Computed values

AgPt12Mg3 (space group P4/mmm), neutral platinum vacancy defect (Vac_Pt) (site 1 of 5), 32-atom simulation cell | r²SCAN | mean radial shift ⟨Δr⟩ of the defect's first neighbours (negative if inward): -0.022 angstrom | greatest distance moved by any host atom: 0.034 angstrom
BiSn2Ga2 (space group I4/mmm), neutral bismuth vacancy defect (Vac_Bi), 25-atom simulation cell | r²SCAN | mean radial shift ⟨Δr⟩ of the defect's first neighbours (negative if inward): 0.167 angstrom | greatest distance moved by any host atom: 0.387 angstrom
GaIn6PAs6 (space group Imm2), neutral gallium antisite on the arsenic site (Ga_As) (site 4 of 6), 28-atom simulation cell | r²SCAN | mean radial shift ⟨Δr⟩ of the defect's first neighbours (negative if inward): 0.024 angstrom | greatest distance moved by any host atom: 0.082 angstrom
GaAl3N3As (space group P3m1), neutral N vacancy (next to 1 Al and 3 Ga), 32-atom cell | r²SCAN | mean radial shift ⟨Δr⟩ of the defect's first neighbours (negative if inward): -0.136 angstrom | greatest distance moved by any host atom: 0.235 angstrom
Al2IrRu3Ti2 (space group P4/mmm), neutral ruthenium antisite on the titanium site (Ru_Ti), 32-atom simulation cell | r²SCAN | mean radial shift ⟨Δr⟩ of the defect's first neighbours (negative if inward): 0.004 angstrom | greatest distance moved by any host atom: 0.046 angstrom
Sn5Cu3Au3Pd (space group Cm), neutral gold antisite on the tin site (Au_Sn) (site 2 of 5), 36-atom simulation cell | r²SCAN | mean radial shift ⟨Δr⟩ of the defect's first neighbours (negative if inward): 0.019 angstrom | greatest distance moved by any host atom: 0.513 angstrom
Bi3SnIn12 (space group P4/mmm), neutral indium vacancy defect (Vac_In) (site 5 of 5), 32-atom simulation cell | GGA-PBEsol | mean radial shift ⟨Δr⟩ of the defect's first neighbours (negative if inward): -0.072 angstrom | greatest distance moved by any host atom: 0.430 angstrom
SnSc4N2S (space group P-6m2), neutral nitrogen vacancy defect (Vac_N), 32-atom simulation cell | r²SCAN | mean radial shift ⟨Δr⟩ of the defect's first neighbours (negative if inward): 0.086 angstrom | greatest distance moved by any host atom: 0.090 angstrom